{"compound": "diffusion of B along the (20-21)[1-210] symmetric tilt GB in hcp Ru", "method": "RPBE", "remark": "the same calculation in r2SCAN missed its lab check", "ΔE_sub of B relative to the most stable B state there [eV]": 0.93, "energy penalty for interstitial occupancy by B relative to its most stable state there [eV]": 0.00}
{"compound": "B diffusion along the coincidence interface of W(110) with N-terminated TiN(111)", "system": "matched at 14:13 surface cells, rotated by 0.8°, TiN strained by 0.8% and -2.2%", "method": "DFT (PBEsol)", "remark": "the same calculation in r2SCAN missed its lab check; an idealized interface", "ΔE_sub of B relative to the most stable B state there [eV]": 0.72, "energy penalty for interstitial occupancy by B relative to its most stable state there [eV]": 0.00}